Computed values

1. TiIrZn2 (F-43m, #216), (110) surface plane, 8.6 Å slab: HISS+SOC (remark: doubtful: it includes the strain energy of another functional's geometry) specific surface energy 1.75 J/m2
2. Ba2CdTe3 (Pnma, #62), neutral vacant tellurium site (Va_Te) (site 3 of 3), supercell size: 48 atoms, reference: pure elements: PBEsol formation energy 2.14 eV
3. NaGeP (P63mc, #186), (10-10) surface plane, 12.5 Å slab: HSE06 conduction band minimum below the vacuum level 3.45 eV
4. ordered GaP0.5Sb0.5 (P1, #1), neutral vacant gallium site (Va_Ga) (site 3 of 4), 32-site supercell: r2SCAN+SOC calculated largest spacing between adjacent energy levels near the Fermi level 0.254 eV, calculated energy gap between occupied and unoccupied states 0.000 eV